First-principles data

Al2Pt [Fm-3m], Ar at a vacancy trap on the Pt sublattice, argon with 8 Al in its first coordination shell
functional: r²SCAN+rVV10 on rescaled r²SCAN geometries
remark: not checked against measurements; the lowest interstitial has a host atom off its site, which may take a high barrier to reach; in the undisturbed crystal it would dissolve less, bind to vacancies much more strongly and perhaps move faster
binding energy of interstitial argon to the vacancy excluding ZPE (positive for attraction): 2.06 eV
energy released when the vacancy captures an interstitial Ar atom (positive if exothermic, with r²SCAN zero-point correction): 2.06 eV

Pt [Fm-3m], vacancy-trapped argon, argon with 12 Pt in its first coordination shell
functional: RPBE on rescaled r²SCAN geometries
remark: not checked against measurements; run without spin, though r2SCAN would give the crystal moments; the small cell strains the interstitial, raising its energy
binding energy of interstitial argon to the vacancy excluding ZPE (positive for attraction): 4.84 eV
energy released when the vacancy captures an interstitial Ar atom (positive if exothermic, with r²SCAN zero-point correction): 4.84 eV